r2SCAN meta-GGA predicts that cubic Cu3S4 (space group Fd-3m) has a density of 4.620 g/cc, an avg. NN distance r_NN of 2.265 Å, an a-axis length of 9.715 Å and a first-shell ⟨d⟩ at the Cu site of 2.326 Å.
DFT-LDA predicts that hexagonal TaP (space group P-6m2) has a DOS near E_F (about ±0.2 eV) of 0.150 states/eV per atom.
PET-OMat-S (machine-learned potential) predicts that tetragonal ReMoO6 (space group P4/mmm) has a cell volume per atom of 13.8 Å^3/atom.
TASK predicts that tetragonal Sr2HfSnO6 (space group P4/mmm) has a calculated direct band gap of 5.872 eV.